Task: estimate the PET-OMat-S (machine-learned potential) result for Ga$_3$AlN$_2$P$_2$ [R3m, rhombohedral].
Answer: energy of formation -0.31 eV/atom

Q: What does HISS give for Mg$_2$GeSiO$_6$(010) surface [P2$_1$/c, monoclinic] (10.1 Å film)?
A: The ionization energy is 8.05 eV.

Q: What does r²SCAN give for MoWO3 [R3c]?
A: The density of states within about 0.4 eV of the Fermi level is 0.130 states/eV per atom and the energy of mixing from Mo2O3 and W2O3 in the R-3c structure is -10.81 meV/atom.

Task: estimate the PET-OMat-S (machine-learned potential) result for Mg4Rh2SnGe [P-6m2] (remark: without LO-TO splitting).
Answer: top optical phonon 286 cm-1

Task: estimate the HSE result for $\mathrm{S_{O}}$ (next to 1 Mg and 3 Ti) in karrooite (MgTi$_2$O$_5$) (1 in 30).
Answer: theoretical widest gap near the Fermi level 3.519 eV and theoretical gap between filled and empty levels 3.519 eV
When undoped MgTi2O5 (Cmcm) is measured, the band gap is 3.6 eV (298 K).

Q: What does rev-vdW-DF2 give for $\mathrm{W_{Nb}}$ in Nb$_3$Ga$_2$C [P4$_1$32, cubic] (1 in 12) (remark: doubtful: it includes the strain energy of another functional's geometry)?
A: The substitution energy is 1.13 eV.

Q: What does optB88-vdW give for neutral $\mathrm{F_{i}}$ in HfTe$_2$ [P$\bar{3}$m1, trigonal] (under -2.4% of biaxial strain in the (0001) plane, 27-atom cell)?
A: The density of states within about 0.4 eV of the Fermi level is 0.272 states/eV per atom.

Task: estimate the r²SCAN result for $\mathrm{Co_{Nb}}$ in Nb$_3$Al$_2$C [P4$_1$32, cubic] (1 in 12).
Answer: substitution energy 2.06 eV

Task: estimate the GGA-PBEsol result for BaPdZn$_2$(001) surface [Cmcm, orthorhombic] (11.3 Å film).
Answer: work function 3.52 eV

Q: What does r2SCAN+D3(BJ) give for Lu$_6$TeO$_{12}$ [R$\bar{3}$, rhombohedral]?
A: The volume is 12.8 Å³/atom.

Q: What does TM give for Fe3Pt2 [I4/mmm]?
A: The density of states within about 0.2 eV of the Fermi level is 0.792 states/eV per atom, the spin polarisation near the Fermi level is -61.00 % and the largest spin moment on one atom is 3.087 μB.

Q: What does HSE give for Ba$_3$Mo$_2$O$_9$ [R$\bar{3}$c, rhombohedral]?
A: The theoretical band gap is 4.34 eV.

Q: What does r²SCAN give for CuAlF$_6$ [R$\bar{3}$, rhombohedral]?
A: The volume is 10.6 Å³/atom.

Q: What does GGA-PBEsol give for neutral $\mathrm{Vac_{Nb}}$ (site 2 of 4) in Nb$_2$CN [P3m1, trigonal] (32-atom cell)?
A: The density of states within about 0.4 eV of the Fermi level is 0.314 states/eV per atom.

Q: What does HSE12 give for Ge5Si [P21]?
A: The theoretical band gap is 1.34 eV.

Q: What does DFT-LDA give for the (001) surface of ZrIr4Sn6 [I-42m] (14.4 Å film)?
A: The density of states within about 0.2 eV of the Fermi level is 0.500 states/eV per atom.